Crystal & Space group & Theory & Atomic volume [Å³ per atom] \\
\hline
Au4 Cu1 Ga2 Sr1 & R-3m & r²SCAN & 19.6 \\